Q: What does LAK give for Ti2TaVN2 (P4mm) (remark: doubtful: it includes the strain energy of another functional's geometry)?
A: The formation enthalpy is -1.18 eV/atom.

Task: estimate the WC result for Na₂Sr₂ZnHgBi₂ (P4̄m2, #115) (m/n superlattice, m = 1, n = 1).
Answer: formation enthalpy -0.52 eV/atom